Simulation summary

With rev-vdW-DF2, we obtain for the reaction AlH(Me-amd)* → AlH* + Me-amd* on Al-terminated Ni2Al3(10-11) (Me-amd: N,N'-dimethylacetamidinate) a stretched Al-N bond length in the TS geometry (bond breaking) of 2.63 Å, a modulus of the imaginary harmonic frequency of the transition structure on a rigid slab of 106 1/cm and an E$_{ZPE}$(TS) − E$_{ZPE}$(IS) of 0.00 eV.

Calculations on Al–amidinate bond cleavage in Al(N(CH$_3$)$_2$)(Me-amd)* yielding Al(N(CH$_3$)$_2$)* + Me-amd* on RuAl(110) with Al/Ru termination (Me-amd: N,N'-dimethylacetamidinate) with rev-vdW-DF2 yield a stretched Al-N bond length in the TS geometry (bond breaking) of 2.41 Å, a modulus of the imaginary harmonic frequency of the transition structure on a rigid slab of 86 1/cm, a Q$_{ads}$^TS (Bader, net) of 0.32 e and an E$_{ZPE}$(TS) − E$_{ZPE}$(IS) of -0.04 eV.